First-principles data

Within DFT (r2SCAN), an O vacancy with added H near the interface of Hf₀.₅Zr₀.₅O₂/SiO₂ on Si(001) (0.1 Å into the amorphous SiO2 from interface 2, the first interface of SiO2 with Hf0.5Zr0.5O2) (remark: one site in one model; one charge is only metastable; the passivant doesn't stay bonded at the defect; its depth differs with its charge; the same calculation in HSE06 missed its lab check) is found to have an energy of the +2/+1 charge transition level above the valence-band maximum of silicon of -1.91 eV.

Within hybrid DFT (HSE06), a substitutional As at the Si of a dangling bond backed by two N and one O, close to the interface between a Si₄O₅N₂ overlayer and Si(001) (distance from interface 1 into the amorphous Si₄O₅N₂: 4.1 Å) (remark: one site in one model; one charge is only metastable; this method missed its lab check) is found to have an energy of the 0/-1 charge transition level above the valence-band maximum of silicon of 1.23 eV.

Within hybrid DFT (HSE06), a substitutional P at the Si of a dangling bond backed by two N and one O, close to the interface between a Si₂N₂O overlayer and Si(001) (distance from interface 2 into the amorphous Si₂N₂O: 3.4 Å) (remark: one site in one model; one charge is only metastable; this method missed its lab check) is found to have an energy of the +1/0 charge transition level above the valence-band maximum of silicon of -0.57 eV and an energy of the 0/-1 charge transition level above the valence-band maximum of silicon of 2.48 eV.

Within HISS, N_Si with additional H near the SiO₂/Si(001) interface of model 2 (distance from interface 1 into the amorphous SiO₂: 0.8 Å) (remark: one site in one model; a metastable level in HSE06; includes a wider rearrangement of the stack; its rebonding leaves an atom further out short of a bond; its depth differs with its charge; the same calculation in HSE06 missed its lab check) is found to have an energy of the +2/+1 charge transition level above the valence-band maximum of silicon of 0.18 eV.